First-principles data

Li<sub>3</sub>Ag<sub>2</sub>AuGa<sub>4</sub>Al<sub>2</sub>O<sub>12</sub> (C2/m, #12) | an optimally tuned hybrid (PBE-based, with a spin-orbit correction) | calculated energy difference ΔE<sub>g</sub> between the smallest direct and fundamental band gaps using the optimally tuned (OT) hybrid: 0.72 eV
ScSbO<sub>4</sub> (Pnc2, #30) | an optimally tuned hybrid (PBE-based, with a spin-orbit correction) | calculated energy difference ΔE<sub>g</sub> between the smallest direct and fundamental band gaps using the optimally tuned (OT) hybrid: 0.08 eV